First-principles data

Task: estimate the hybrid DFT (HSE06) result for the Li(Mg)-Li(Mg) associate in cubic magnesium oxide (Fm-3m, no. 225) (charge 0, spin 1, about D2h symmetry, nucleus: Mg with 6 O at 2.07 to 2.12 Å, 2.12 Å from the atom with the most spin, mean of 4 alike) (remark: HSE06, which gave the structure, may spread the hole too far; the isotropic part lacks core polarization).
Answer: isotropic part of the ²⁵Mg hyperfine tensor 1.19 MHz and anisotropic ²⁵Mg hyperfine coupling constant b (A∥ = a + 2b) -0.11 MHz